Simulation summary

compound  symmetry  system  method  remark  M_tot per cell [Bohr magnetons]  maximum site-projected spin moment [Bohr magnetons]
In4Al2As3Sb3  P1  neutral As vacancy (site 2 of 3), 24-atom cell  PBEsol+D3(BJ)  doubtful  0.001  0.000